Computed values

Crystal & Case & Method & Remark & Result \\
\hline
low-cristobalite SiO2(101) (single-silanol coverage: 4.9 nm⁻²) & band of the bend of OH bonded to Mg and Si (mixed with the Si-O stretch of OH bonded to Mg and Si; the lower in wavenumber of 2 such; one mode per cell) at the reacting site after the step Mg-O-H* + HfCl4 → Mg-O-HfCl3* + HCl (earlier: MgCp2 binds at O-H and loses Cp as CpH, then H2O replaces the grafted group's Cp with OH, releasing CpH), slab model with a cell area of 1.6 nm² & GGA-PBEsol & such values missed their lab check in r2SCAN+rVV10; the product may have lower forms & harmonic vibrational frequency 937 1/cm \\
clean (2 × 1) Si(001) surface & band of the antisymmetric N-H stretch of NH2 bonded to Ge (one mode per cell) at the reacting site after the step NH3(g) → NH2* + H* (at neighbouring atoms of two dimers in one row (bare Ge and bare Ge)), slab model with a cell area of 2.4 nm² & rev-vdW-DF2 & the product may have lower forms & harmonic vibrational frequency 3439 1/cm \\
β-Si3N4(0001) surface terminated with 6.0 NH2 and 6.0 NH per nm² & gain peak (mostly the N-H stretch of NH bonded to two Si) in the infrared difference spectrum (after less before, reacting groups only, field normal to the surface, 20 cm-1 line width) of the step N-H* + B2H6 → N-B2H5* + H2, slab model with a cell area of 1.5 nm² & r2SCAN+rVV10 & such values missed their lab check in r2SCAN+rVV10; the product may have lower forms & harmonic vibrational frequency 3513 1/cm \\
bare amorphous InGaZnO4 & band of the antisymmetric deformation of CH3 bonded to two Zn (2 modes per cell) at the reacting site after the step AlMe2* → AlMe* + Me* (earlier: AlMe3 monomer dissociates at its bond to Me), slab model with a cell area of 1.2 nm² & GGA-PBEsol & such values missed their lab check in r2SCAN+rVV10; one small patch, and a learned potential made the glass; the product may have lower forms & intensity-weighted mean harmonic frequency 1382 1/cm \\